DFT results

ordered GeS0.25Se0.5Te0.25 (P2/m, no. 10), at 6 GPa; r2SCAN meta-GGA; computed E_g 0.00 eV
CuSn6Sb2 (P-62m, no. 189); DFT-LDA (remark: doubtful); N(E) within ~0.2 eV of E_F 0.462 states/eV per atom
FeCo4Cu3 (Pmmm), +3% biaxial strain in the (100) plane, other dimensions held; r2SCAN meta-GGA; N(E) within ~0.2 eV of E_F 0.529 states/eV per atom; spin polarisation near the Fermi level -56.28 %; largest single-site spin moment (m_max) 3.185 μ_B
C2H12F6N6Ti (C2/m, no. 12), at 2 GPa; PET-OMat-S+D3(BJ) (machine-learned potential); volume per atom 8.9 Å³ per atom
Al2CS (R-3m, no. 166); PET-MAD-S 1.6 (machine-learned potential); elastic tensor component C44 81.17 GPa; isotropic Poisson ratio (VRH) 0.175; polycrystalline P-wave velocity 9.353 km s⁻¹; transverse elastic wave velocity in the polycrystal 5.872 km s⁻¹; Debye temperature from elastic wave velocities 842.3 K
TiVCSi (P-3m1, no. 164); PET-OMAD-S (machine-learned potential); volume per atom 11.8 Å³ per atom
C7H4BrNO (P21, no. 4); DD-r²SCANH; computed smallest valence-to-conduction band gap at the same k-point 5.097 eV
Pb3CdS4 (P-43m); r2SCAN meta-GGA; E_form -0.49 eV per atom
Sc3Tl (Pm-3m); vdW-DF-cx; wavenumber of the lowest-lying optical phonon at the Brillouin zone centre (negative if imaginary) 121.0 1/cm
ordered Al1.25Ga0.75NAs (Cm, no. 8); TASK; N(E) within ~0.4 eV of E_F 0.084 states/eV per atom
Na5H4F (R-3m, no. 166), -0.5% biaxial strain in the (0001) plane; vdW-DF; hole effective mass (harmonic mean over directions) 2.447 m₀; ΔE vs. the undeformed cell 0.144 meV atom⁻¹; mean in-plane stress (negative in compression) -0.327 GPa
Pb7Se3Te4 (R-3m, no. 166), +1.6% uniaxial strain along [0001]; vdW-DF2; hole effective mass (harmonic mean over directions) 0.131 m₀